DFT results

- (10-10) surface of fluorinated wurtzite-type ZnO, 11.9 F atoms/nm², ligand transfer F* + SiF3Cl → Cl* + SiF4, which hands Cl to a top Zn atom (originally bonded to 4 F and 1 O), 1.34 nm² supercell: transition-state theory on RPBE//r2SCAN+rVV10 (remark: r2SCAN+rVV10 missed its lab check on barriers; a higher saddle may lie on the way; other bonds change too; the saddle covers only a later part of the step; the saddle may be that of another motion; the surface is metastable, as it has a lower form) common logarithm of the reaction frequency per free site in s⁻¹ at 150 °C, gas supplied at 1 Torr -24.1, common logarithm of the reaction frequency per free site in s⁻¹ at 250 °C, gas supplied at 1 Torr -19.7, common logarithm of the reaction frequency per free site in s⁻¹ at 350 °C, gas supplied at 1 Torr -16.7
- (0001) surface of β-Si3N4 bearing 6.0 NH2 and 6.0 NH per square nanometer, band of the symmetric C-H stretch of CH3 bonded to N (2 modes per cell) at the reacting site after the step N-Hf(NH2)(NMe2)2* + NH3 → N-Hf(NH2)2(NMe2)* + HNMe2 (earlier: Hf(NMe2)4 binds at N-H and loses NMe2 as HNMe2, then NH3 replaces the grafted group's NMe2 with NH2, releasing HNMe2), 1.5 nm² surface cell: r2SCAN+rVV10 (remark: not checked against measurements; the product may have lower forms) per-cell infrared absorption intensity for light polarized normal to the surface 25 km/mol
- •N≡Ga3 dangling bond with an added F, near the interface of SiO2 on polar-face GaN, at a depth of 1.1 Å in GaN, measured from interface 2 between its N face (000-1) and SiO2: r2SCAN meta-GGA (remark: one site in one model; a lower structure may be missing; the passivant doesn't stay bonded at the defect; the defect moves or rebonds away from this site; the same calculation in HSE06 missed its lab check) thermodynamic charge transition level ε(0/-1) referenced to the GaN valence band maximum 1.29 eV, thermodynamic charge transition level ε(-1/-2) referenced to the GaN valence band maximum 1.73 eV
- clean C54-TiSi2(001), O atom (in C3CoO3; bonded to C, and to Ti of the surface; O-C 1.18 Å, O-surface Ti 2.43 Å) of reacted Co(CO)3(NO) (split into C3CoO3 (on Si and Ti), N (on Si and Ti) and O (on Si and Ti)), adsorbed at an areal density of 0.64/nm²: RPBE ΔSCF on r2SCAN+rVV10 geometries (remark: not checked against measurements; the thin slab distorts; the surface is metastable, as it has a lower form; other products may be lower) BE(O 1s) + Φ(adsorbate-free surface) − BE(O 1s, O bonded to C in Co(CO)3(NO) gas) -3.55 eV
- MgZnO2 (Pmc21) with 6.25% of the Mg sites occupied by W (1.3×10²¹ cm⁻³), long-range-ordered alloy, q = 0 dopant with periodic images, r2SCAN lattice of the undoped host, site point group m, no SOC: TASK on r2SCAN geometries (remark: not checked against measurements; another form is close in energy, and other methods may prefer it) theoretical mean energy of the lowest majority-spin W d level in the gap above the valence band edge 2.58 eV, theoretical bottom of the lowest majority-spin W d level in the gap (above the valence band edge) 2.35 eV, theoretical lowest majority-spin W d defect level in the band gap, top relative to the VBM 2.63 eV, filling of the lowest majority-spin W d level in the gap 100 %, share on W of the lowest majority-spin W d level in the gap 63 %
- rock salt MgO, Rh replacing Mg, total magnetic moment 0 μB for q = +1 and 1 μB for q = 0: DD-r2SCAN (0/+) defect level above the top of the valence band 4.58 eV, (0/+) defect level below the bottom of the conduction band 4.05 eV
- wurtzite AlN [P63mc], Be on Al's site next to a vacancy of N, charge -1, spin 1/2, about Cs symmetry, nucleus: Al with 4 N at 1.86 to 1.91 Å, 5.86 Å from the atom with the most spin, mean of 2 alike: HSE06 hybrid DFT (remark: the sign means little, as η is near 1) aluminum-27 nuclear quadrupole coupling eQV_zz/h 2.82 MHz, EFG asymmetry (V_xx − V_yy)/V_zz 0.95
- third transition state of HF2⁻ attack on the silicon nitride model cluster SiF3-N(SiH3)2 in aqueous solution (Si–N cleavage pathway), 1 further explicit water, etchant at 1 mol/L, associative path; at this point: Si-N breaks: B3LYP-D4/C-PCM Si–N_LG distance (LG: leaving group) 2.827 angstrom, imaginary-mode frequency ν_i (magnitude) 43 cm^-1
- h-BN [P6_3/mmc, no. 194], complex of Al replacing B and O replacing N, at the measured lattice, charge 0, spin 1/2, about Cs symmetry, nucleus: N with 3 B at 1.45 to 1.51 Å and 1 Al at 2.26 Å, 1.51 Å from the atom with the most spin: PBEsol on HSE06 geometries ¹⁴N isotropic hyperfine coupling constant 27.1 MHz, axial part b of the ¹⁴N hyperfine interaction (A∥ = a_iso + 2b) 3.93 MHz, ¹⁴N quadrupole coupling constant e²qQ/h 0.92 MHz, spin-up minus spin-down electron count in the atom's Voronoi cell 0.082 electrons
- zinc-blende InP [F-43m], C on P's site next to C on P's site, charge +2, Cs symmetry, local vibrational mode: the 5th highest of 5, in a phonon gap: r2SCAN meta-GGA (remark: its lab check passed, but had no case like this) ¹²C→¹³C isotope shift of the harmonic frequency with both defect C atoms substituted -3.8 cm^-1
- formation of Hf(N(CH3)2)(Cp)* and N(CH3)2* from Hf(N(CH3)2)2(Cp)* on HfN(100) terminated by both Hf and N atoms: harmonic transition-state theory on RPBE//rev-vdW-DF2 decadic logarithm of the forward rate coefficient in s⁻¹ at 200 °C 7.0, decadic logarithm of the forward rate coefficient in s⁻¹ at 300 °C 8.2, decadic logarithm of the forward rate coefficient in s⁻¹ at 400 °C 9.0, log10 of the reverse rate constant in s⁻¹ at 300 °C, per site at unit coverages 2.2
- reaction ZrHCp2Cl* + H* → ZrCp2Cl* + H2* on Al-terminated D023-ZrAl3(110): RPBE//rev-vdW-DF2 activation energy relative to the separately adsorbed reactants 1.19 eV